Calculated properties

r²SCAN predicts that CaNiIn₄ in No. 63 (remark: not checked against measurements) has a ballistic conductance per area (across the (001) plane) of 0.448 ×10¹⁵ S/m², a ballistic conductance per area (across the (100) plane) of 0.548 ×10¹⁵ S/m², a ballistic conductance per area (across the (010) plane) of 0.378 ×10¹⁵ S/m², a ballistic conductance per area (across the (110) plane) of 0.542 ×10¹⁵ S/m², a ballistic conductance per area (across the (101) plane) of 0.523 ×10¹⁵ S/m² and a ballistic conductance per area (across the (011) plane) of 0.453 ×10¹⁵ S/m².

r2SCAN + SOC gives Ti2Ni-type Mg₂Pd (crystal structure from r2SCAN) a ballistic conductance per area (across the (001) plane) of 0.440 ×10¹⁵ S/m², a ballistic conductance per area (across the (110) plane) of 0.446 ×10¹⁵ S/m² and a ballistic conductance per area (across the (111) plane) of 0.437 ×10¹⁵ S/m².

LAK predicts that Lu₂Ni₂In in No. 65 (cell chosen so that a < b) (remark: not checked against measurements) has a ballistic conductance per area (across the (001) plane) of 0.557 ×10¹⁵ S/m², a ballistic conductance per area (across the (100) plane) of 0.637 ×10¹⁵ S/m², a ballistic conductance per area (across the (010) plane) of 0.312 ×10¹⁵ S/m², a ballistic conductance per area (across the (110) plane) of 0.629 ×10¹⁵ S/m², a ballistic conductance per area (across the (101) plane) of 0.693 ×10¹⁵ S/m² and a ballistic conductance per area (across the (011) plane) of 0.560 ×10¹⁵ S/m².